compound	method	remark	TS Hf···C distance (bond cleavage) [Å]	dTS(C-H), forming bond [Å]	magnitude of the imaginary frequency at the transition state in the rigid-slab approximation [1/cm]	q_ads(TS), net Bader charge [e]	ZPVE correction to the forward barrier height [eV]
the reaction HfCp(NH)* + H* → Hf(NH)* + CpH* on Hf/N-terminated HfN(100)	rev-vdW-DF2	the saddle is only one stage's, and another may be higher; DFT didn't follow the whole path	3.63	1.12	96	-1.30	0.04